With MACE-MPA-0 (machine-learned potential), we obtain for trigonal Fe$_9$PtPd$_2$ [P$\bar{3}$m1] a bulk modulus B$_0$ of 148 GPa.
With EAM (force field), we obtain for Zr2Co2Au [P4/mbm] (remark: doubtful: it relaxed to a cell whose proportions differ from the given one's by over 8%) a bulk modulus B$_0$ of 150 GPa.
With Stillinger-Weber (force field), we obtain for orthorhombic ordered Hg$_{0.4}$Zn$_{0.6}$Se [Imm2] a bulk modulus B$_0$ of 59 GPa.
With PBEsol, we obtain for orthorhombic Fr$_2$Cs$_2$CuBr$_3$ [Cmmm] a bulk modulus B$_0$ of 11 GPa.
Calculations on VCo3Ni4 [I4/mmm] with PBEsol yield a bulk modulus B$_0$ of 240 GPa.
Calculations on monoclinic La$_3$Pt$_2$Si$_4$ [C2/m] with PBEsol yield a bulk modulus B$_0$ of 104 GPa.
Calculations on monoclinic TaMo$_3$Ge$_4$Si$_4$ [Pm] with PBEsol yield a bulk modulus B$_0$ of 185 GPa.
With PBEsol, we obtain for TaNbMoP3 [Amm2] a bulk modulus B$_0$ of 217 GPa.
Calculations on hexagonal Na$_3$Ba$_3$SbBi$_2$ [P$\bar{6}$2m] with PBEsol yield a bulk modulus B$_0$ of 27 GPa.
Calculations on tetragonal AgAl$_2$In$_3$Se$_8$ [P$\bar{4}$] with PBEsol yield a bulk modulus B$_0$ of 34 GPa.
With PBEsol, we obtain for monoclinic tribarium tungstate [C2/m] a bulk modulus B$_0$ of 100 GPa.
Calculations on PbZrO3 [R3c] with PBEsol (remark: doubtful: two programs disagree under PBEsol) yield a bulk modulus B$_0$ of 113 GPa. Experimentally, PbZrO3 (orthorhombic (I), Pbam) has a bulk modulus of 154 GPa (K0' fixed at 4, Birch-Murnaghan fit, X-ray diffraction).
With N12, we obtain for hexagonal MgRuO$_3$ [P6$_3$22] a bulk modulus B$_0$ of 136 GPa.
With PET-OMat-S (machine-learned potential), we obtain for tetragonal MgLi$_2$SiS$_4$ [I$\bar{4}$2m] a bulk modulus B$_0$ of 44 GPa.
Calculations on cubic LiNbCoAl [F$\bar{4}$3m] with PBEsol yield a bulk modulus B$_0$ of 155 GPa.
With EAM (force field), we obtain for WPd2Ag [P4/mmm] a bulk modulus B$_0$ of 127 GPa.
With r²SCAN, we obtain for Sn2SO3 [R-3m] a bulk modulus B$_0$ of 85 GPa.
With r²SCAN, we obtain for monoclinic Ca$_6$La$_3$AlGa$_2$N$_3$ [C2/m] a bulk modulus B$_0$ of 58 GPa.
Calculations on MgZnGaPN4 [Pc] with r²SCAN yield a bulk modulus B$_0$ of 184 GPa.
Calculations on triclinic ordered Cu$_2$ZnSiTe$_{3.5}$Se$_{0.5}$ [P1] with PET-OMAD-S (machine-learned potential) yield a bulk modulus B$_0$ of 58 GPa.
Calculations on orthorhombic Ti$_6$Co$_5$Cu [Immm] with PBEsol yield a bulk modulus B$_0$ of 177 GPa.
With r²SCAN, we obtain for orthorhombic CuPt$_2$NiAl$_4$ [Pmmm] a bulk modulus B$_0$ of 176 GPa.
With PET-OMat-S (machine-learned potential), we obtain for rhombohedral Sc$_4$Y$_4$As$_4$Bi$_3$Sb [R3m] a bulk modulus B$_0$ of 65 GPa.
Calculations on monoclinic Co$_3$Pt$_2$Ni$_4$ [C2/m] with EAM (force field) yield a bulk modulus B$_0$ of 199 GPa.
With PBEsol, we obtain for orthorhombic CsRbMgMnF$_6$ [Pmmm] a bulk modulus B$_0$ of 71 GPa.
Calculations on Ba2SrFe2SnO9 [P-3m1] with MACE-MPA-0 (machine-learned potential) yield a bulk modulus B$_0$ of 122 GPa.
With PBEsol, we obtain for rhombohedral Ca$_2$ZrPbO$_6$ [R3] a bulk modulus B$_0$ of 136 GPa.
With EAM (force field), we obtain for FePd8CuNi [Cm] a bulk modulus B$_0$ of 185 GPa.
Calculations on triclinic PtTeSe$_3$S [P1] with rVV10 yield a bulk modulus B$_0$ of 37 GPa.
Calculations on tetragonal ordered Hf$_{0.5}$Zr$_{0.5}$Pt [P4mm] with r²SCAN yield a bulk modulus B$_0$ of 143 GPa.
With MEAM (force field), we obtain for rhombohedral W$_4$Ni$_9$ [R$\bar{3}$m] (remark: doubtful: it relaxed to a cell whose proportions differ from the given one's by over 8%) a bulk modulus B$_0$ of 210 GPa.
With PET-OMat-S (machine-learned potential), we obtain for Cu4Ni2SiGeO10 [Cm] a bulk modulus B$_0$ of 111 GPa.